{"compound": "Co₂CuGe", "space_group": "I4/mmm", "method": "DFT-r2SCAN", "bulk elastic modulus [GPa]": 171}
{"compound": "BaRuTaO₆", "space_group": "P312", "method": "DFT-r2SCAN", "bulk elastic modulus [GPa]": 98}
{"compound": "RbPaTe₂Cl", "space_group": "P2₁/m", "method": "r2SCAN+rVV10", "heat of formation [eV atom⁻¹]": -1.5}
{"compound": "YIrZn", "space_group": "Cmcm", "method": "DFT-r2SCAN", "DOS at E_F with SOC [per eV per atom]": 0.48, "SOC-corrected cohesive energy [eV atom⁻¹]": 4.70}
{"compound": "MgScHfS₄", "space_group": "Imma", "method": "DFT-r2SCAN", "C11 [GPa]": 120, "C12 [GPa]": 54.1, "C13 [GPa]": 66.9, "C22 [GPa]": 123, "C23 [GPa]": 70.9, "C33 [GPa]": 109}
{"compound": "Sr₂AlVO₅", "space_group": "Ima2", "method": "DFT-HSE06", "calculated band gap [eV]": 2.5}
{"compound": "Cs₂ReBr₅F", "space_group": "I4mm", "method": "r2SCAN+rVV10", "electron effective mass for density of states calculations [mₑ]": 10, "effective DOS N_c (T = 300 K) [per cm³]": 8.4e+20, "energy of the next same-spin conduction band above the lowest conduction band [eV]": 0.15, "effective mass of holes [mₑ]": 3.3, "hole DOS mass m_dh [mₑ]": 4.0, "valence band effective density of states N_v at 300 K [per cm³]": 2e+20}
{"compound": "Pt₃Zn₅", "space_group": "Cmmm", "method": "DFT-r2SCAN", "mean Bader basin volume V_Bader of Pt [Å^3]": 19.0, "mean Bader basin volume V_Bader of Zn [Å^3]": 11.2}
{"compound": "LaP₃O₉", "space_group": "Cc", "method": "DFT-HSE06", "calculated smallest valence-to-conduction band separation at the same k-point [eV]": 7.53, "calculated energy gap including spin-orbit interaction [eV]": 7.41}
{"compound": "LiHoS₂", "space_group": "R3̄m", "method": "DFT-r2SCAN", "remark": "4f levels left out", "∂E_g/∂p [meV/GPa]": -82.2, "calculated bandgap volume deformation potential α_V [eV]": 4.21, "calculated logarithmic volume derivative of the minimum direct bandgap [eV]": 2.48, "bulk modulus (K) [GPa]": 51.2}
{"compound": "Ba₃Tb₂O₅Cl₂", "space_group": "I4/mmm", "method": "DFT-r2SCAN", "Ba 5p PDOS per atom integrated over occupied states": 5.9, "barium 5p band centre (filled states only, valence band top at zero) [eV]": -11.38, "Tb 5d PDOS per atom integrated over occupied states": 1.4, "terbium 5d band centre (filled states only, valence band top at zero) [eV]": -1.95, "O 2p PDOS per atom integrated over occupied states": 5.1, "oxygen 2p band centre (filled states only, valence band top at zero) [eV]": -1.27}
{"compound": "ZrGe₃", "space_group": "Cmcm", "method": "DFT-r2SCAN", "nearest-neighbour Ge–Ge distance [Å]": 2.46, "d_NN(Zr–Ge) [Å]": 2.82}
{"compound": "Li₃Rh₂Zn", "space_group": "Fddd", "method": "DFT-r2SCAN", "average imaginary part of the interband relative permittivity (800–2500 nm)": 31}
{"compound": "Ba2SrWO6", "space_group": "R-3", "method": "DFT-r2SCAN", "r2SCAN band gap before spin-orbit correction [eV]": 3.46}
{"compound": "Cs4Au2Cl", "space_group": "Fdd2", "method": "DFT-r2SCAN", "V/N [Å³/atom]": 53}
{"compound": "MoPd₂Au", "space_group": "R3̄m", "method": "DFT-r2SCAN", "maximum ρλ over the transport axes [×10⁻¹⁶ Ω m²]": 13.2}
{"compound": "SrC₁₈", "space_group": "P6̄2m", "method": "r2SCAN+rVV10", "strontium electric field gradient (V_zz) [×10²¹ V/m²]": -8.07, "asymmetry parameter of the electric field gradient at Sr": 0.00, "unsigned quadrupole coupling constant (QCC) of Sr [MHz]": 59.5, "highest nuclear quadrupole resonance frequency of strontium [MHz]": 9.92}
{"compound": "V₄O₃F₉", "space_group": "P1", "method": "r2SCAN+U", "C24 [GPa]": 16.7, "C25 [GPa]": -6.2, "C26 [GPa]": 0.5, "C34 [GPa]": -2.2, "C35 [GPa]": -8.0, "C36 [GPa]": 0.4}
{"compound": "Pt₄SnGe", "space_group": "C2/c", "method": "DFT-r2SCAN", "d_NN(Pt–Ge) [Å]": 2.45, "d_NN(Pt–Sn) [Å]": 2.63}
{"compound": "RuAsPo", "space_group": "P2₁/c", "method": "DFT-r2SCAN", "calculated smallest valence-to-conduction band separation at the same k-point [eV]": 0.89, "calculated energy gap including spin-orbit interaction [eV]": 0.51}
{"compound": "tetragonal SrCrO₃", "space_group": "P4/mmm", "method": "r2SCAN+U", "absorptive part of the interband relative permittivity at 3 eV": 2.9, "absorptive part of the interband relative permittivity at 5 eV": 3.9}
{"compound": "CaLaNi2Ga4", "space_group": "Amm2", "method": "DFT-r2SCAN", "V/N [Å³/atom]": 19}
{"compound": "SrAl₂O(BO₃)₂", "space_group": "R32", "method": "r2SCAN shifted to the HSE06 gap", "photon energy hν at the 1 per micron onset of direct absorption [eV]": 6.75, "calculated optical absorption onset relative to E_g [eV]": 0.36, "photon energy hν at the 10 per micron onset of direct absorption [eV]": 8.38, "linear absorption coefficient (direct transitions, 589 nm) [per μm]": 0.00, "photovoltaic efficiency limit of a 0.5 μm film from direct optical transitions [%]": 0.0}
{"compound": "Ca₃Mn₂N₄", "space_group": "C2/m", "method": "DFT-r2SCAN", "rigidity modulus [GPa]": 58.7, "modulus of elasticity in tension [GPa]": 146, "Poisson's ratio σ": 0.25, "mass per unit volume [g/cm3]": 3.73, "bulk modulus (K) [GPa]": 94.1, "universal anisotropic index": 0.55}